DFT results

YV$_{2}$Ga$_{2}$ in I4/mmm, under 5 GPa by LDA => density of states within about 0.2 eV of the Fermi level 0.957 states/eV per atom